When the complex formed by nitrogen at the oxygen position and nitrogen at the oxygen position in bixbyite In2O3 (charge +2, spin 1, about C2 symmetry, nucleus: In with 4 O at 2.10 to 2.14 Å and 2 N at 2.25 Å, 2.25 Å from the atom with the most spin) is calculated with HSE06 (remark: the isotropic part lacks core polarization), the A_iso(¹¹⁵In) is -144 MHz and the anisotropic ¹¹⁵In hyperfine interaction constant b (A∥ = a + 2b) is 10.5 MHz.